Within DFT-LDA, zinc-blende MgTe (remark: doubtful: it includes the strain energy of another functional's geometry) is found to have a relative energy vs. the P-3m1 polymorph of -87.26 meV/atom.
Within r²SCAN+D3(BJ), TiMoS2Se2 (P3m1) (+3% uniaxial strain along [11-20]) is found to have a strain averaged over the two transverse directions of -0.709 %.
Ca2O6ScTa (Fm-3m) (with the lattice vectors of Ca2ScBiO6) was studied in QSGW, where its calculated energy gap equals 6.2 eV.
Within DFT-LDA, C4H7BrINTe2 (Cc) (3 GPa) is found to have an electron effective mass of 1.62 m₀.
Within PET-OMAD-S (machine-learned potential), LiNaS4Ta2 (P-3m1) is found to have a K_0 of 81 GPa.
AlRu4 (I4/m) was studied in r2SCAN meta-GGA, where its mean atomic volume equals 14 A^3/atom.
Within r2SCAN meta-GGA, C4Cr2TaW (C2/m) (remark: doubtful) is found to have a mean atomic volume of 10 A^3/atom.
Within HSE06 hybrid DFT, Cu4GeHg2S4Se4Si (P1) is found to have a mean atomic volume of 21 A^3/atom.
Within PET-MAD-S 1.6 (machine-learned potential), PtY2 (Pnma) (-2% (100) biaxial strain) is found to have a mean atomic volume of 24 A^3/atom.
Within PET-OMat-S+D3(BJ) (machine-learned potential), Al5Sb3Te3 (Pmm2) ((001) in-plane biaxial strain of +1.5%, no out-of-plane cell relaxation) is found to have an elastic strain energy of 3.831 meV/atom and an average of the two in-plane principal stresses (tension taken as positive) of 1.294 GPa.
Within mBJ, B3InN2P2 (Pmm2) (-3% (010) biaxial strain) is found to have an optical reflectivity at a wavelength of 589 nm of 30.02 %, an optical constant n at 589 nm of 2.992, an extinction coefficient at 589 nm of 1.080, an optical constant n at 193 nm of 2.118 and an extinction coefficient at 193 nm of 1.051.
Within HSE06 hybrid DFT, F8InNa5 (C2/m) is found to have a D_calc of 3.001 g/cm^3, an average nearest-neighbor distance ⟨d_NN⟩ of 2.139 Å, a unit-cell parameter a of 11.45 Å, a cell length b of 6.611 Å, a cell parameter along the c axis of 6.762 Å and a conventional unit cell angle β of 124.3 °.
Within HSE06 hybrid DFT, Ba2CrO6U (Fm-3m) is found to have a calculated energy gap of 3.8 eV.
Cr2Pt2Ta3Ti (I4mm) was studied in PBEsol+DMFT, where its long-time d-shell moment in the paramagnet (maximum over sites) equals 0.099 Bohr magnetons, its largest unscreened (instantaneous) d-shell local moment equals 1.763 Bohr magnetons and its quasi-particle mass in units of the bare band mass equals 1.071.
Al3CdLa4 (C2/m) was studied in r2SCAN meta-GGA, where its K_0 equals 53 GPa.
LaOS2Sc (P4/nmm) was studied in revPBE0, where its calculated energy gap equals 1.9 eV.
Within LDA (VWN), In4S2Se3Te (Pm) (4.5 GPa) is found to have a calculated energy gap of 0.0 eV.
Mn6PdRu (Pm-3) was studied in MACE-MPA-0 (machine-learned potential) (remark: not the ground state), where its frequency of the lowest Γ-point optical mode (negative values denote imaginary frequencies) equals 79.62 cm^-1.
Within HSE06 hybrid DFT, HfO2TiZr2 (P1) (remark: doubtful: it includes the strain energy of another functional's geometry) is found to have a relative energy vs. the Pm ordering with 46% heteroatomic pairs of -1.581 meV/atom.
Within DFT (PBEsol), BeZn3TeS3 (Imm2) (Cm order with 42% unlike pairs) is found to have a median energy of optical transitions of 5.655 eV, a total energy with respect to the R3m-ordered phase of 9.132 meV/atom and a hole effective mass m_h* harmonically averaged over directions of 0.336 m₀.
Se2Ti (R-3m) was studied in DFT-LDA, where its average DOS within approximately ±0.2 eV of the Fermi level equals 0.334 states/eV per atom.
CdPt2W (P4/mmm) was studied in HSE06 hybrid DFT, where its calculated energy gap equals 0.0 eV.
Within r2SCAN meta-GGA, AsTeY2 (R-3m) (remark: doubtful) is found to have an average DOS within approximately ±0.2 eV of the Fermi level of 0.373 states/eV per atom and a Fermi velocity averaged over the Fermi surface of 6.140 10⁵ m/s.
brookite O2Ti was studied in DFT (PBEsol), where its hole effective mass m_h* harmonically averaged over directions equals 1.470 m₀. When O2Ti (anatase, I41/amd) is measured, the hole mass is 0.8 m_e.